| crystal | symmetry | system | method | remark | result | expt. |
|---|---|---|---|---|---|---|
| MgY3Si2 | P4/mmm | - | DFT (PBEsol) | - | D(E) averaged from about 0.4 eV below to about 0.4 eV above E<sub>F</sub> 0.860 states/eV per atom; maximum zone-centre phonon frequency ω<sub>max</sub> of the modelled cell 244.2 cm-1 | - |
| Pt4NiPd3Si4 | I-42m | - | DFT (PBEsol) | - | D(E) averaged from about 0.4 eV below to about 0.4 eV above E<sub>F</sub> 0.184 states/eV per atom; G<sub>H</sub> 56.55 GPa; Young's modulus (Voigt–Reuss–Hill average) 156.1 GPa; maximum zone-centre phonon frequency ω<sub>max</sub> of the modelled cell 463.5 cm-1; energy of mixing ΔE<sub>mix</sub> (reference states: PtNiSi and PtPdSi, both in space group P4/nmm) 9.614 meV/atom; Poisson's ratio (Voigt–Reuss–Hill average) 0.380 | - |
| monoclinic Ba<sub>6</sub>Sn<sub>2</sub>PbGe<sub>3</sub> | C2, no. 5 | - | r2SCAN+SOC | - | D(E) averaged from about 0.4 eV below to about 0.4 eV above E<sub>F</sub> 0.398 states/eV per atom | - |
| Cu7AgS4 | Cm | - | r2SCAN+D3(BJ) | - | D(E) averaged from about 0.4 eV below to about 0.4 eV above E<sub>F</sub> 0.076 states/eV per atom; maximum zone-centre phonon frequency ω<sub>max</sub> of the modelled cell 334.4 cm-1 | - |
| RuTe2 | Pa-3 | - | DFT (LDA) | - | D(E) averaged from about 0.4 eV below to about 0.4 eV above E<sub>F</sub> 0.612 states/eV per atom; G<sub>H</sub> 82.60 GPa; Young's modulus (Voigt–Reuss–Hill average) 206.8 GPa; C<sub>11</sub> 287.0 GPa; C<sub>12</sub> 65.00 GPa; C<sub>44</sub> 67.68 GPa | - |
| RuPt | P4/mmm | - | hybrid DFT (HSE06) | - | D(E) averaged from about 0.4 eV below to about 0.4 eV above E<sub>F</sub> 1.032 states/eV per atom; maximum zone-centre phonon frequency ω<sub>max</sub> of the modelled cell 218.2 cm-1 | - |
| tetragonal CaTi<sub>2</sub>Ir<sub>3</sub> | P4/mmm, no. 123 | - | DFT (LDA) | - | D(E) averaged from about 0.4 eV below to about 0.4 eV above E<sub>F</sub> 0.647 states/eV per atom | - |
| monoclinic Zr<sub>8</sub>AgAuIn<sub>2</sub> | C2/m, no. 12 | - | DFT (PBEsol) | - | D(E) averaged from about 0.4 eV below to about 0.4 eV above E<sub>F</sub> 0.901 states/eV per atom; G<sub>H</sub> 35.68 GPa; Young's modulus (Voigt–Reuss–Hill average) 96.13 GPa; maximum zone-centre phonon frequency ω<sub>max</sub> of the modelled cell 217.9 cm-1; energy of mixing ΔE<sub>mix</sub> (reference states: Zr<sub>4</sub>AgIn and Zr<sub>4</sub>AuIn, both in space group Cmmm) 0.293 meV/atom; Poisson's ratio (Voigt–Reuss–Hill average) 0.347 | - |
| Sr3Cu2AgAs3 | R32 | - | hybrid DFT (HSE06) | - | D(E) averaged from about 0.4 eV below to about 0.4 eV above E<sub>F</sub> 0.093 states/eV per atom; G<sub>H</sub> 36.72 GPa; Young's modulus (Voigt–Reuss–Hill average) 90.74 GPa; maximum zone-centre phonon frequency ω<sub>max</sub> of the modelled cell 214.9 cm-1; energy of mixing ΔE<sub>mix</sub> (reference states: SrCuAs and SrAgAs, both in space group P-6m2) 0.561 meV/atom; Poisson's ratio (Voigt–Reuss–Hill average) 0.235 | - |
| rhombohedral Nb<sub>3</sub>WS<sub>8</sub> | R3m, no. 160 | - | DFT (r2SCAN) | - | D(E) averaged from about 0.4 eV below to about 0.4 eV above E<sub>F</sub> 0.528 states/eV per atom | - |
| tetragonal Mg<sub>8</sub>Sr<sub>3</sub>Er | P-4m2, no. 115 | - | hybrid DFT (HSE06) | doubtful | D(E) averaged from about 0.4 eV below to about 0.4 eV above E<sub>F</sub> 0.806 states/eV per atom | - |
| tetragonal Ta<sub>3</sub>Se<sub>2</sub> | I4/mmm, no. 139 | - | rVV10 | - | D(E) averaged from about 0.4 eV below to about 0.4 eV above E<sub>F</sub> 0.558 states/eV per atom | - |
| CaCuAs | P4/nmm | - | OFR2 | - | D(E) averaged from about 0.4 eV below to about 0.4 eV above E<sub>F</sub> 0.103 states/eV per atom | - |
| tetragonal VMoCu<sub>2</sub>Al<sub>2</sub> | P4mm, no. 99 | - | r2SCAN+SOC | - | D(E) averaged from about 0.4 eV below to about 0.4 eV above E<sub>F</sub> 0.470 states/eV per atom; energy of mixing ΔE<sub>mix</sub> (reference states: VCuAl and MoCuAl, both in space group P4/nmm) -6.732 meV/atom | - |
| Ta5MoCN5 | P3m1 | - | BEEF-vdW | - | D(E) averaged from about 0.4 eV below to about 0.4 eV above E<sub>F</sub> 0.258 states/eV per atom | - |
| tetragonal TaVPd<sub>2</sub> | P4mm, no. 99 | - | DFT (LDA) | - | D(E) averaged from about 0.4 eV below to about 0.4 eV above E<sub>F</sub> 0.881 states/eV per atom | - |
| trigonal NbSn<sub>3</sub>S<sub>8</sub> | P-3m1, no. 164 | - | HSE06+D3(BJ) | - | D(E) averaged from about 0.4 eV below to about 0.4 eV above E<sub>F</sub> 0.254 states/eV per atom; maximum zone-centre phonon frequency ω<sub>max</sub> of the modelled cell 356.9 cm-1 | - |
| orthorhombic La<sub>4</sub>Au<sub>2</sub>Zn<sub>3</sub>Ag<sub>3</sub> | Fmm2, no. 42 | - | rMS-RPBEl | - | D(E) averaged from about 0.4 eV below to about 0.4 eV above E<sub>F</sub> 0.733 states/eV per atom | - |
| tetragonal Mn<sub>3</sub>GaN | P-4m2, no. 115 | on the lattice of Mn3AgN | AM05 | - | D(E) averaged from about 0.4 eV below to about 0.4 eV above E<sub>F</sub> 0.907 states/eV per atom; largest atomic spin magnetic moment 2.365 Bohr magnetons | unstrained Mn3GaN (cubic, Pm-3m): ordered moment 2.34 μB (for Mn, 4.2 K) |
| orthorhombic Nb<sub>11</sub>Ru | Immm, no. 71 | - | vdW-DF3-opt1 | - | D(E) averaged from about 0.4 eV below to about 0.4 eV above E<sub>F</sub> 1.100 states/eV per atom | - |
| HfTi3Ga4Sb4 | I4mm | - | DFT (PBEsol) | - | D(E) averaged from about 0.4 eV below to about 0.4 eV above E<sub>F</sub> 0.772 states/eV per atom | - |
| Zr2ScFe3Pt6 | C2/m | - | DFT (PBEsol) | - | D(E) averaged from about 0.4 eV below to about 0.4 eV above E<sub>F</sub> 0.621 states/eV per atom; spin polarisation in the vicinity of the Fermi level -78.03 %; G<sub>H</sub> 108.7 GPa; Young's modulus (Voigt–Reuss–Hill average) 278.7 GPa; maximum zone-centre phonon frequency ω<sub>max</sub> of the modelled cell 267.1 cm-1; largest atomic spin magnetic moment 2.397 Bohr magnetons | - |
| tetragonal ordered Sn<sub>0.5</sub>Ge<sub>0.5</sub>As | I-42d, no. 122 | - | AM05 | - | D(E) averaged from about 0.4 eV below to about 0.4 eV above E<sub>F</sub> 0.341 states/eV per atom | - |
| Au3BiSe4 | I-42m | - | DFT (PBEsol) | - | D(E) averaged from about 0.4 eV below to about 0.4 eV above E<sub>F</sub> 0.560 states/eV per atom; G<sub>H</sub> 8.91 GPa; Young's modulus (Voigt–Reuss–Hill average) 25.58 GPa; C<sub>11</sub> 73.24 GPa; C<sub>12</sub> 64.81 GPa; C<sub>13</sub> 62.95 GPa | - |